beta-Mn-type Al₂Mo₃C, Cd_Al defect, substitution level 1/8; SCAN (remark: doubtful: it includes the strain energy of another functional's geometry); substitution energy: 0.95 eV
stannite ZnCu₂GeSe₄, Ga_Ge defect, substitution level 1/4; r2SCAN meta-GGA; lattice constant a: 5.567 Å; lattice constant c: 11.22 Å; mean distance from the doped site to its 4 nearest neighbours: 2.419 Å; change in volume per atom: -0.169 %
hexagonal SnIn₂Ni₆Sb (P6̄m2); DFT (PBEsol); calculated band gap: 0.00 eV
tetragonal BiTb₂O₂ (I4/mmm); PET-OMat-S (machine-learned potential); volume: 20.8 Å³/atom
monoclinic HgCdTl₄Se₄ (P2/m); r2SCAN meta-GGA; elastic Debye temperature: 84.78 K
HfZrSn (P31m), Na substituting for Hf, 1 in 9; rev-vdW-DF2; density of states within about 0.4 eV of the Fermi level: 0.709 states/eV per atom
Ta2MoCo9 (P-3m1), (0001) surface, 12.4 Å film; r2SCAN meta-GGA; work function: 5.07 eV
TaIrNiZn (I-4m2), Pt substituting for Ir, 1 in 8; DFT-LDA (remark: doubtful: it includes the strain energy of another functional's geometry); substitution energy: 0.13 eV
Hf2PdSi2 (C2/m), (100) surface, 13.4 Å film; rev-vdW-DF2; work function: 4.24 eV
half-Heusler BiNiZr, Pt_Ni defect, substitution level 1/8; DFT (PBEsol); density of states within about 0.4 eV of the Fermi level: 0.688 states/eV per atom
hexagonal Ni₁₃Ti₃ (P6̄m2); r2SCAN meta-GGA (remark: doubtful); energy of formation: -0.31 eV/atom
tetragonal KC (I4₁/acd), Si_C defect, substitution level 1/16; N12 (remark: doubtful: it includes the strain energy of another functional's geometry); substitution energy: 1.72 eV